Calculated properties

bare Ru(0001) surface, Ge atom (in GeH; bonded to H, and to 3 Ru of the surface) of reacted GeH4 (split into GeH (on Ru) and 3 × H (on Ru)), adsorbed at a surface density of 0.99 × 10¹⁴ per cm² | PBEsol ΔSCF on r²SCAN+rVV10 geometries (remark: not checked against measurements; a 3p hole stands in for the 3d one; other products may be lower) | germanium 3d5/2 core-electron binding energy shift (ΔCEBE) from Ge bonded to 4 H in gaseous GeH₄, after addition of the work function of the surface without adsorbate -2.88 eV
aqueous conversion of [WO2(OH)(H2O)3]⁺ (distorted octahedral, singlet) to [WO(OH)3(H2O)2]⁺ (octahedral, singlet), water gained or lost referenced to the liquid | LC-ωPBE-D3(BJ)/SMD//B3LYP-D4 with no outer waters (remark: not checked against measurements) | standard Gibbs free energy change at 25 °C -3.4 kJ/mol
isolated slab with 5 metal-atom layers built from bulk ferroelectric Pca21 ZrO₂ in the (111) orientation, bulk polarization along c, 1×2 supercell, F⁻ bound to the positive termination and F in place of O on the negative one, 1 of each per 92 Å² cell | r²SCAN on r²SCAN+rVV10 geometries (remark: not checked against measurements) | bulk energy of the parent phase with respect to monoclinic P21/c bulk 50.0 meV per cation | difference in vacuum energy level, positively poled face minus negatively poled face -0.52 eV
surface reaction Al(C₂H₅)F_ads → AlF_ads + C₂H₅_ads at the Al/Ir-terminated (110) surface of IrAl | RPBE//rev-vdW-DF2 (remark: this method puts whole depositions too far uphill) | ΔE of reaction with adsorbates at infinite separation 0.04 eV
the a fault with a vector of about [0.32 -0.5 0.18], which began as the Al-rich antiphase boundary on (1 0 1) with displacement vector 1/2[1 -1 0] in L12 Al3Sc | r2SCAN (remark: not checked against measurements; it slid to another displacement vector as it relaxed) | antiphase boundary energy at the chemical potential of elemental Al 0.460 J m⁻²
the gas-phase reaction Hf(CH3)2Cp2 + cyclo[OSiH2OSiH2] → Hf(OSiH2OSiH2(cyclo[CHCHCHCHCH]))(CH3)2Cp, second reactant: a molecular model of a siloxane ring of two Si; surface modeled: silica | ωB97X-D3(BJ) | ΔS_rxn at 298 K and 1 bar -125.3 J/(mol K) | reaction zero-point energy change ΔE_ZPE -4.8 kJ/mol
In-Ga-Zn oxide (amorphous, 1:4:1 metal atomic ratio), Ga atom (bonded to 4 O at 1.83 to 1.88 Å), pristine, quenched model 1 | r²SCAN with semicore states (remark: such values missed their lab check; a learned potential made the glass) | gallium-71 quadrupolar coupling C_Q 15.0 MHz
freestanding HfO₂ membrane with (001) faces and 6 cation layers, derived from the tetragonal P42/nmc polymorph, orientation given for a 3.6 × 3.6 × 5.2 Å bulk cell, 1×2 slab cell, adsorbate-free | HSE06 on r²SCAN+rVV10 geometries (remark: this method missed its lab check; it may have no barrier to the lower form; only metastable; the k-mesh can miss a band edge) | mean bulk-based ionization potential (IP) of the top and bottom surfaces 9.05 eV
an extra Co atom in amorphous CaMgSi2O6, charge 0, mean over cells' lowest sites | HSE06 on r²SCAN geometries (remark: not checked against measurements; a learned potential made the glass) | E_sol (ref. free Co atom) -1.32 eV
amorphous InGaZnO₄ quenched at 3 K/ps, Ga atom (with a share of the trapped electrons; neighbours O at 1.86, 1.91 and 1.93 Å; nearest metal In at 2.80 Å; 1.83 Å from the defect) at an O vacancy holding one H (charge -1; as H on metal; the missing O was bonded to 1 In, 1 Ga and 1 Zn; nearest metals In at 1.7 Å, Ga at 1.8 Å, Zn at 2.1 Å, Zn at 2.8 Å and Ga at 3.1 Å) | HSE06 on r²SCAN geometries (remark: such values missed their lab check; a learned potential made the glass; metals trap two of the electrons, and in HSE06 such forms are almost never as stable as charge +1) | gallium-71 quadrupolar coupling C_Q 8.9 MHz | quadrupolar asymmetry parameter ηQ 0.71
Ge(111):Cl, reaction H2(g) + Cl* → H* + HCl(g) (exchange with a surface group; the two bonds swap partners) at a surface Ge atom, 1.25 nm² surface cell | r²SCAN+rVV10 | d(H–Ge) at the TS (bond formed) 1.78 Å | d(H–Cl) at the TS (bond formed) 1.61 Å | R(H-H) in the transition-state geometry, bond broken 0.96 Å | transition-state interatomic distance of the Ge–Cl bond broken in the reaction 2.65 Å | lower bound on the imaginary mode frequency at the first-order saddle point 1068 cm⁻¹
isolated Zr⁰–Cs⁰ atom pair, lowest electronic state found, unrestricted calculation | scalar-relativistic r²SCAN | net unpaired electron count at an internuclear distance of 1.4 Å 5 | net unpaired electron count at an internuclear distance of 1.5 Å 5 | net unpaired electron count at an internuclear distance of 1.6 Å 5 | net unpaired electron count at an internuclear distance of 1.8 Å 3 | net unpaired electron count at an internuclear distance of 2 Å 3 | net unpaired electron count at an internuclear distance of 2.2 Å 3
gaseous W(N2)⁻, quartet, anion of: (dinitrogen)tungsten | r²SCAN-D4//ωB97X-D3(BJ) (remark: a ground state's spin is unsure) | electronic energy of the sextet state with respect to the quartet state 0.24 eV
gas-phase dissociative electron attachment e⁻ + Al(Me-amd) → Al⁻ + Me-amd, Me-amd: N,N'-dimethylacetamidinato | r²SCAN-D4//ωB97X-D3(BJ) (remark: not checked against measurements) | reaction threshold energy from thermochemistry at 0 K 3.59 eV
isolated K⁰–Bi⁰ atom pair, classical trajectories on the repulsive branch of the lowest potential curve found, Bi impinging on stationary K, laboratory impact energy | scalar-relativistic r²SCAN (remark: not checked against measurements) | Sn(E = 634 eV) 869 eV Å² | Sn(E = 1903 eV) 1560 eV Å² | Sn(E = 6345 eV) 2730 eV Å² | Sn(E = 19035 eV) 4200 eV Å²
β-Ga₂O₃ (space group C2/m, no. 12), point defect Li_Ga, Ga site, CN = 4 (O), d_avg = 1.84 Å, M = 3 μB (q = +1), 2 μB (q = 0), metastable at q = 0 | HISS (remark: the spin is unsure; such values missed their lab check) | Eem^vert (e⁻ capture, initial q = +1) 2.20 eV | E_abs for electron photoemission to the conduction band from q = 0 (vertical) 5.05 eV
Si dangling bond with two Ge back bonds and one O back bond near the interface between a HfO₂/SiO₂ stack and Si₀.₇₅Ge₀.₂₅(001) strained to the Si lattice constant, 0.4 Å into the Si0.75Ge0.25 from interface 4, the lower (001) face of Si0.75Ge0.25 against SiO2, total charge 0, reaction: Si-H + HF → Si-F + H2 | r2SCAN (remark: one path at one site in one model; the products have a lower arrangement; not checked against measurements) | energy of the final state with respect to the neutral passivated site alone and a free HF molecule -1.36 eV
amorphous In-Ga-Zn oxide (In:Ga:Zn = 5:1:3), O atom (bonded to 3 In at 2.11 to 2.19 Å), defect-free, quenched sample 3 | HSE06 on r²SCAN geometries (remark: such values missed their lab check; a learned potential made the glass; the sign means little, as η is near 1) | C_Q(¹⁷O) -3.38 MHz
NH₂/NH₃-terminated GaN(0001) (3:1 ratio, one ligand on every top Ga), etch step *Ga + *NH2 + HF(g) → *Ga-F + NH3(g) (HF turning NH2 into NH3), 1.05 nm² surface cell | rev-vdW-DF2//r²SCAN+rVV10 (remark: not checked against measurements; includes a rearrangement after desorption; the polar slab has an unscreened field) | E_des(product) -1.31 eV
In-Ga-Zn oxide (amorphous, 1:1:4 metal atomic ratio), O atom (bonded to 4 Zn at 1.99 to 2.09 Å), pristine, quenched model 1 | r²SCAN with semicore states (remark: such values missed their lab check; a learned potential made the glass; the sign means little, as η is near 1) | C_Q(¹⁷O) -2.00 MHz
ZnSe, point defect Ti_Zn, chemical potentials referenced to the elemental phases | HSE06 (remark: a hybrid suits this metal reservoir poorly; not checked against measurements) | defect formation energy at mid-gap -0.30 eV | defect charge state q (EF at midgap) 1 e | formation energy at the VBM for charge state +2 -1.82 eV | formation energy at the VBM for charge state +1 -1.51 eV | formation energy at the VBM for charge state 0 -0.13 eV
MoF₆* → MoF₅* + F* on H-precovered, Si-terminated tetragonal MoSi₂(112) (7.3 H/nm²), surface cell area 1.24 nm² | rev-vdW-DF2 (remark: this method missed its lab check on clean surfaces' barriers; the surface itself rearranges; the layer rearranges into a higher form than its reference, and a lower one may exist; the saddle is mainly another motion than the bond's breaking; the clean surface's value is doubtful) | difference in gas-referenced transition-state energy between the covered and clean surfaces (covered − clean) 0.40 eV
clean TiN(100) surface, C atom (bonded to 3 H and Ga, and to Ti of the surface) of intact adsorbed GaMe3, adsorbed at a surface density of 0.86 × 10¹⁴ per cm² | r²SCAN ΔSCF on r²SCAN+rVV10 geometries (remark: not checked against measurements) | initial-state part of the C 1s shift (relative to C bonded to 3 H and Ga in gaseous GaMe3, after adding the adsorbate-free surface's work function) -0.13 eV
amorphous Al₂O₃ film with Mo(110) top and bottom electrodes and 6.2 × 10¹⁴ cm⁻² of extra oxygen, mean line of the regular Al atoms 3 to 5.5 Å from the metal in the amorphous Al2O3 in a stack | r²SCAN ΔSCF (remark: one small model of the interface; the stack has a lower, rebuilt form; the oxide's binding energies are probably too high) | Al 2p core-level binding energy referenced to EF and calibrated against one experimental peak 75.41 eV
N_O in amorphous In-Ga-Zn-O (In:Ga:Zn = 2:3:1), mean of 7 sites, defect anion surrounded by 1 In and 2 Ga, Fermi energy at the conduction band edge, with respect to 1/2 N₂ and 1/2 O₂ | HSE06 (remark: a learned potential made the glass; not checked against measurements, and a related check on crystals missed; a single hole may be bound too weakly) | E^f (q = 0) 4.68 eV
gas-phase reaction Pb(NEtMe)4 → PbH(NEtMe)3 + MeN=CHMe | ωB97M-V//PBE0-D3(BJ) (remark: not checked against measurements) | reaction enthalpy change, ΔH_rxn (298 K) 51.7 kJ/mol | Gibbs free energy of reaction at 298 K and 1 bar -4 kJ/mol | Gibbs free energy of reaction at 500 K and 1 bar -44 kJ/mol | Gibbs free energy of reaction at 700 K and 1 bar -85 kJ/mol
Al(dmap) adsorbed on Al-terminated θ-CuAl2(001) precovered with 10.9 O per nm², 1.46 nm² cell, dmap: 1-dimethylamino-2-propoxide | rev-vdW-DF2 (remark: this method missed its lab check on clean surfaces; the surface itself rearranges; the layer rearranges into a lower form than its reference; the layer has a lower arrangement that the search missed; may include a further rebuilding of the surface) | ΔEf (vs. Al(s), CH₄(g), H₂O(g), NH₃(g), H₂(g)) 0.53 eV | E_ads − E_ads(clean surface), positive if weaker -1.84 eV
dissociation of gas-phase WCl₂Br⁺ into WClBr⁺ and Cl | ωB97M-V//ωB97X-D3(BJ) (remark: not checked against measurements; a ground state's spin is unsure) | energy of dissociation at 0 K 4.21 eV
non-crystalline Ga-Zn oxide of metal composition Ga:Zn = 2:1, O atom (of a hydroxyl; neighbours Ga at 1.86 Å (which has 4 O), Zn at 1.93 Å (4 O); H at 1.001 Å; 1.0 Å from the defect) at interstitial H (charge +1; as a hydroxyl; nearest metals Zn at 2.3 Å, Ga at 2.4 Å, Zn at 2.6 Å, Zn at 2.8 Å and Ga at 3.1 Å) | LAK on r²SCAN geometries (remark: such values missed their lab check; a learned potential made the glass) | C_Q(¹⁷O) 5.76 MHz | quadrupolar asymmetry parameter ηQ 0.67
Al(NiPr₂) + Cl⁺ + 2e⁻ channel in the electron ionization of gas-phase AlCl(NiPr₂) | PBE0-D3(BJ)//ωB97X-D3(BJ) (remark: not checked against measurements) | reaction threshold energy from thermochemistry at 0 K 16.37 eV
bare Mo(110) surface, N atom (bonded to H, N and C, and to Mo of the surface) of intact adsorbed 1,2,4-triazole, adsorbed at a surface density of 0.89 × 10¹⁴ per cm² | r²SCAN ΔSCF on r²SCAN+rVV10 geometries (remark: its lab check passed, but had no case like this) | N 1s core-level binding energy relative to EF (calibrated against one experimental peak) 400.46 eV
gas-phase dissociation c-C2H4O⁻ (rearranged) → C2H3O (SMILES [CH]1CO1) + H⁻, parent molecule: ethylene oxide | ωB97M-V//ωB97X-D3(BJ) (remark: not checked against measurements; the ion is at best metastable) | energy of dissociation at 0 K 2.87 eV